Simulation summary

| compound | symmetry | method | mean plasma frequency [eV] | observed |
|---|---|---|---|---|
| Ti4Rh3 | I4/mmm | r²SCAN, from the Fermi surface | 4.08 | - |
| VCo2Ni | R-3m | r²SCAN, from the Fermi surface | 2.64 | - |
| Ti2W2C3 | R-3m | r²SCAN, from the Fermi surface | 4.79 | - |
| V2NiGa | Immm | r²SCAN, from the Fermi surface | 3.75 | - |
| TaPt2 | Cmcm | r²SCAN, from the Fermi surface | 4.33 | - |
| Mg5Ta3N8 | R-3m | r²SCAN, from the Fermi surface | 3.31 | - |
| NbV2B4 | Immm | r²SCAN, from the Fermi surface | 4.86 | - |
| L12 NbAl3 | - | r²SCAN+rVV10, from the Fermi surface | 5.76 | - |
| BaAgGa | P2_13 | r²SCAN, from the Fermi surface | 1.59 | - |
| RhSi | Pnma | r²SCAN, from the Fermi surface | 2.51 | RhSi (phase not stated): plasma energy 1.39 eV (unscreened, free-carrier (Drude) response, optical conductivity) |
| TaAu3 | P4/mmm | r²SCAN, from the Fermi surface | 6.56 | - |
| Ta5Al3C | P63/mcm | r²SCAN, from the Fermi surface | 2.89 | - |
| TaCo3Ga2 | P-3m1 | r²SCAN+rVV10, from the Fermi surface | 2.13 | - |
| Sr4GaSn3 | Pmm2 | r²SCAN, from the Fermi surface | 2.09 | - |
| InSn3Te4 | P4/mmm | r²SCAN+rVV10, from the Fermi surface | 2.58 | - |
| SrBi2 | P2_1/m | r²SCAN+rVV10, from the Fermi surface | 2.15 | - |
| Ba5GeBr4 | I4/m | r²SCAN, from the Fermi surface | 2.92 | - |
| CaMo6Te8 | R-3 | r²SCAN+rVV10, from the Fermi surface | 1.07 | - |
| AgTe3 | Im-3m | r²SCAN, from the Fermi surface | 6.53 | - |
| Ba4Sn2Bi5 | P2/m | r²SCAN+rVV10, from the Fermi surface | 3.44 | - |
| Ir2Ge3 | R-3c | r²SCAN, from the Fermi surface | 3.34 | - |
| BiGe4Te5 | Immm | r²SCAN, from the Fermi surface | 4.05 | - |
| Hf9W4Co | P63/mmc | r²SCAN, from the Fermi surface | 1.84 | - |
| Zr2BS | R-3m | r²SCAN, from the Fermi surface | 4.92 | - |